Calculations on Tc₂Nd₅O₁₂ in No. 12 with r2SCAN meta-GGA yield a me* of 19.00 m_e.
With r2SCAN meta-GGA, we obtain for CoLa₅Si₂ in No. 55 a theoretical Eg of 0.00 eV.